Calculated properties

With r²SCAN, we obtain for Pt_{Al} in L21 AlNbRu2 (sublattice concentration 1/8) a ΔE_sub of 2.77 eV. Calculations on IrRh2Al3 (P4/mmm) with r²SCAN yield a length of lattice vector a of 2.981 Å, a unit-cell parameter c of 8.957 Å, a ρ_calc of 9.991 g/cm3, a mean nearest-neighbour (NN) spacing of 2.579 Å and a shortest interatomic distance d_min of 2.575 Å.